PBEsol gives Ge substituting for Al (next to 6 Al and 6 Ti) in TiNbAlC (P-6m2) (1 in 8) an a of 3.052 angstrom, a c-axis lattice parameter of 13.71 angstrom, a doped-site bond distance d_avg, averaged over the 12 nearest neighbours of 2.934 angstrom and a relative change in volume per atom of -0.559 %.
PBE+D3 predicts that InAlGa2O6 (R3) (remark: doubtful: it includes the strain energy of another functional's geometry) has an E_f of -2.07 eV/atom.
PBE gives the (010) surface of HfPdSi (Pnma) (7.8 Å film) an average nearest-neighbor distance ⟨dNN⟩ of 2.535 angstrom, a z_max − z_min of the slab's atomic positions of 6.075 angstrom and a shortest interatomic distance of 2.412 angstrom.
PBE predicts that hcp Y(11-20) (P63/mmc) (7.2 Å thin film) has a density of states within about 0.2 eV of the Fermi energy of 1.779 states/eV per atom.
PBEsol gives BeO(001) (P42/mnm) (6.7 Å thin film) a CBM depth below vacuum of 1.65 eV. As measured, BeO (P63mc) has an electron affinity of 1.5 eV.
PBE gives a 2D slab of SnGeSb4Te8 (C2/m) (2 ML) a CBM depth below vacuum of 3.98 eV.
PBEsol gives a Ga(Hg) center (site 1 of 4) in CdHg3Te4 (Pmm2) (1 out of 12) (remark: doubtful) a substitution energy of 0.06 eV.
SCAN predicts that a neutral v(O) center (next to 1 Si) in MgSiO3 (C2/m) (30-atom cell, chemical potentials of the pure elements) (remark: doubtful: it includes the strain energy of another functional's geometry) has a formation enthalpy of 6.43 eV.
PBE gives Mg2SnSiO6 (R3) a mean high-frequency relative permittivity of 3.581, an orientationally averaged refractive index in the long-wavelength limit of 1.892 and a refractive index difference ne − no of -0.112.
PBEsol gives a Zn(Cd) center (site 1 of 6) in Cd6S5Se (Cm) (1 out of 18) a substitution energy of -0.29 eV.
PBEsol gives SiGe5N8 (I-4) a total (electronic + ionic) dielectric constant of 11.7.
PBE predicts that V2NbB2C (P-3m1) has a volume of 10.3 A^3/atom.